First-principles data

Formula & Symmetry & Case & Method & Remark & Volume per atom [Å³ per atom] \\
\hline
lithium hafnium chloride (Li2HfCl6) & R-3, No. 148 & -2% uniaxial strain parallel to [11-20] & r2SCAN+D3(BJ) & - & 22 \\
Hg4MnSe2Te3 & Imm2 & - & HISS & not the ground state & 32 \\
TiNb2Ga intermetallic & P42/mmc, No. 131 & - & r2SCAN meta-GGA & - & 17 \\
YZrCu2Ga2 intermetallic & P-6m2, No. 187 & - & PET-MAD-S 1.6 (machine-learned potential) & - & 18 \\
ordered Ta0.75Nb0.25Te2 & R-3m, No. 166 & - & vdW-DF-cx & - & 27 \\
ordered K1.5Li1.5P & R-3m, No. 166 & - & r2SCAN+D4 & - & 26 \\
Al2In2N3As & Cmm2, No. 35 & under an applied pressure of 1.5 GPa & PET-OMat-S (machine-learned potential) & - & 16 \\
PtCuAl2 intermetallic & P-6m2, No. 187 & - & SOGGA11 & - & 15 \\
yttrium gold telluride Y2Au2Te & Amm2, No. 38 & - & MACE-MPA-0 (machine-learned potential) & - & 27 \\
Y6Cr2InN3 & C2/m & - & HSE06 hybrid DFT & not the ground state & 21 \\
LaScNi2 & Amm2 & - & GAM & - & 20 \\
ordered CdS0.25Te0.25Se0.5 & Pc, No. 7 & - & SevenNet-l3i5 (machine-learned potential) & - & 30 \\
phosphorus trifluoride (PF3) & Ama2, No. 40 & under an applied pressure of 1 GPa & HSE06+D3(BJ) & - & 16 \\
GaAl2As2Bi & Cm, No. 8 & - & GGA-PBEsol & - & 25 \\
tantalum titanium nitride TaTi2N3 & Amm2, No. 38 & - & GGA-PBEsol & - & 10 \\
Mg2ScZn6 intermetallic & P6/mmm, No. 191 & - & SevenNet-l3i5 (machine-learned potential) & - & 17 \\